First-principles data

When the substitutional-interstitial Ta-C pair (Ta on the Ru site) in Ru (P6₃/mmc, No. 194) (96-site supercell, 3.60 Å apart, sharing 2 host neighbours, C beside 6 Ru) is calculated with r2SCAN, the change in relaxation volume upon pair formation is 0.0 Å³, the maximum host-atom displacement is 0.12 Å, the net Bader charge of tantalum is 1.36 e, the minimum Ta-Ru distance is 2.66 Å, the distance of the tantalum atom from its nominal lattice position is 0.02 Å and the net Bader charge of carbon is -0.84 e.
We ran r2SCAN on the pair of off-center substitutional C atoms on Ni sites in nickel silicide (NiSi) (Pnma, No. 62) (MnP type structure, 96-site supercell, 2.78 Å apart, on lattice sites 2.65 Å apart, sharing no host neighbours, one C beside 3 Si and 1 Ni, one C beside 4 Si) and found that its change in relaxation volume upon pair formation is 1.3 Å³, its maximum host-atom displacement is 0.72 Å, its Bader charge on C (lower of 2 distinct values) is -2.62 e, its higher of the 2 distinct C Bader charges is -2.33 e, its nearest-neighbor C–Si distance (smaller of 2 distinct values) is 1.83 Å and its nearest-neighbor C–Si distance (larger of 2 distinct values) is 1.85 Å.